DFT results

When VIr5Ga4 (P4/mmm) is calculated with r2SCAN, the density of states at the Fermi level is 0.35 per eV per atom.

When AgBi₂PuO₈ (C2/m) is calculated with r2SCAN, the density of states at the Fermi level is 0.067 per eV per atom.